DFT results

Crystal	System	Theory	Mean Bader charge on the bonded F neighbors before the kick [e]	Mean Bader charge on the bonded Mo neighbors before the kick [e]
initially bare Mo(110), then modified (added F: 7.2 per nm²)	recoil ejection of MoF from the surface, kick along the outward normal to the group MoF as a whole with ligands that it shared with its neighbours, which has 10 Mo-Mo, 1 Mo-F and 2 F-Mo bonds to the surface and whose Mo lies 1.40 Å below the highest atom, 0.84 nm² cell at 0 K	DFT (r2SCAN)	-0.72	0.18